PBEsol run on NiTi3S6 (space group P-31c), zirconium atom occupying a titanium lattice site (site 2 of 2), 1 in 12 finished: N(E) within ~0.4 eV of EF = 0.432 states/eV per atom